Simulation summary

compound, space group, case, method, E_form [eV]
SnSi9, Cm, "neutral Si vacancy (site 8 of 9), 30-atom cell, Sn-rich", MACE-MPA-0 (machine-learned potential), 2.64